First-principles data

| formula | space group | system | expt. | functional | result |
|---|---|---|---|---|---|
| Tl2Si2O7 | C2/m | - | - | DFT-r2SCAN | shear modulus 44 GPa; Young's modulus E 120 GPa |
| Ga2 O7 Th2 | Fd$\bar{3}$m | - | - | DFT-r2SCAN | ΔE$_f$ -2.97 eV/atom |
| Au2 Ba2 Ir1 | Cmcm | (150)-oriented surface | - | DFT-r2SCAN | surface energy γ 0.55 J/m² |
| Ga1 Te2 Tl1 | C2/c | - | - | a search for surface states (r2SCAN) | calculated total in-gap energy width of surface states 0.00 eV; calculated extent of occupied surface states into the band gap 0.00 eV; calculated energy depth to which empty surface states extend into the bandgap 0.00 eV |
| Al1 In2 Mg3 P3 S1 Se2 | Pmn2$_1$ | - | - | a search for surface states (r2SCAN+rVV10) | calculated total in-gap energy width of surface states 0.03 eV; calculated extent of occupied surface states into the band gap 0.03 eV; calculated energy depth to which empty surface states extend into the bandgap 0.00 eV |
| Cu15O8 | R-3m | - | - | r2SCAN+U+rVV10 | ρ 6.05 g/cc; formation energy ΔE$_{cp}$ relative to the most competing phases 51 meV atom⁻¹; Fermi-level density of states 0.39 per eV per atom |
| Fe1 Se2 | Pbca | - | Fe1 Se2 (marcasite, Pnnm): density 7.05 g/cm³ (from X-ray cell) | r2SCAN+rVV10 | ρ 7.37 g/cc; formation energy ΔE$_{cp}$ relative to the most competing phases 23 meV atom⁻¹; cohesive energy E$_c$ 3.76 eV/atom |
| CsSiF5 | P212121 | - | - | r2SCAN+rVV10 | magnetic moment 0.00 μ_B/atom |